Calculated properties

A top La atom (originally bonded to 9 F) carrying 2 acnac (the surface has 2 F fewer; acnac = 4-iminopent-2-en-2-olate) on (0001) LaF3 surface (1.33 nm² supercell) was studied in r2SCAN+rVV10 (remark: a state may be metastable), where its net Bader charge on the La atom equals 2.36 e, its Σq_Bader over the ligands equals -1.41 e, its Δz(La), outward positive equals 0.14 Å, its shortest surface bond of the La atom equals 2.38 Å and its remaining surface coordination of the La atom, ligands excluded equals 7.
Within HSE06 hybrid DFT, La-for-Ti substitution in the TiN(001)/a-HfO2/TiN(001) stack (excess O: 5.2 nm⁻²) (interface 1, 1.2 Å from the electrode's outermost plane, site bonded to 5 N and 1 O, 8.6×10¹³ /cm²) (remark: one site in one model) is found to have a Q_Bader(La) of 2.10 e.